PET-OMAD-S (machine-learned potential) predicts that K3NaH4 [Pm-3m, no. 221] (remark: doubtful: the cell and its end members may not have kept one structure) has an energy of mixing from NaH and KH in the Fm-3m structure of 30.15 meV/atom.